Computed values

formula	case	theory	remark	result
the reaction H2* → 2 H* on Rh(211) precovered with 2.8 CH2CHCH2 per nm²	1.07 nm² cell	harmonic transition-state theory on RPBE//rev-vdW-DF2	an adsorbed state may be short-lived; it may split as it lands; the barrier may be too high, as the path starts above the reactants' lowest state	log10 of the forward rate constant in s⁻¹ (200 °C) 8.5; log10 of the forward rate constant in s⁻¹ (300 °C) 9.4; log10 of the forward rate constant in s⁻¹ (400 °C) 10.0
reaction Ir(cod)(Cp)* → Ir(Cp)* + cod* on Ir(211)	cod: 1,5-cyclooctadiene	harmonic transition-state theory on optB88-vdW//rev-vdW-DF2	the same calculation in rev-vdW-DF2 missed its lab check on barriers; an adsorbate's ring lies on the surface, and has nearly left its metal; the barrier may be far too high, as the path may not begin at the reactant's lowest pose; only an estimate, as no saddle converged	log10 of the forward rate constant in s⁻¹ (200 °C) -32.6; log10 of the forward rate constant in s⁻¹ (300 °C) -24.2; log10 of the forward rate constant in s⁻¹ (400 °C) -18.3
surface reaction NH₃_ads → NH₂_ads + H_ads on Ru(0001) with 6.9 × 10¹⁴ cm⁻² of preadsorbed Cl	1.02 nm² cell	harmonic transition-state theory on RPBE//rev-vdW-DF2	-	log10 of the forward rate constant in s⁻¹ (200 °C) -4.7; log10 of the forward rate constant in s⁻¹ (300 °C) -1.5; log10 of the forward rate constant in s⁻¹ (400 °C) 0.8; log10 of the backward rate constant in s⁻¹ (300 °C, per site at unit coverages) 6.0; log10 of the reaction probability per collision from the gas (300 °C, if the layer doesn't block it) -14.3
dissociation step *Mo(CH₂CHCHCH₂)(CH₂CHCCH₂) → *Mo(CH₂CHCHCH₂) + *CH₂CHCCH₂ on the (110) facet of Mo	-	harmonic transition-state theory on optB88-vdW//rev-vdW-DF2	the same calculation in rev-vdW-DF2 missed its lab check on barriers	log10 of the forward rate constant in s⁻¹ (200 °C) 6.8; log10 of the forward rate constant in s⁻¹ (300 °C) 8.0; log10 of the forward rate constant in s⁻¹ (400 °C) 8.9; log10 of the backward rate constant in s⁻¹ (300 °C, per site at unit coverages) 4.8
surface reaction CF₃C(O)CC(CF₃)O* → CF₂C(O)CC(CF₃)O* + F* over η2-CuAl(001) (Al/Cu termination, b < c < a setting)	-	harmonic transition-state theory on r²SCAN+rVV10//rev-vdW-DF2	the same calculation in rev-vdW-DF2 missed its lab check on barriers	log10 of the forward rate constant in s⁻¹ (200 °C) 10.6; log10 of the forward rate constant in s⁻¹ (300 °C) 11.0; log10 of the forward rate constant in s⁻¹ (400 °C) 11.2; log10 of the backward rate constant in s⁻¹ (300 °C, per site at unit coverages) -6.5
adsorbed Ru(CO)₄ splitting into adsorbed Ru(CO)₃ and adsorbed CO on the Al-terminated (100) facet of RuAl, precovered with 5.6 CH₃ nm⁻²	1.07 nm² cell	harmonic transition-state theory on RPBE//rev-vdW-DF2	the layer rearranges into a higher form than its reference, and a lower one may exist; may be too fast, as any rise to the separated fragments isn't counted; the reactant is unbound in this method, so this means little	log10 of the forward rate constant in s⁻¹ (200 °C) 11.8; log10 of the forward rate constant in s⁻¹ (300 °C) 12.0; log10 of the forward rate constant in s⁻¹ (400 °C) 12.1